{"formula": "In3SbTe6", "sg": "R3m", "xc": "PBE+D3", "density of states within about 0.2 eV of the Fermi level [states/eV per atom]": 0.283}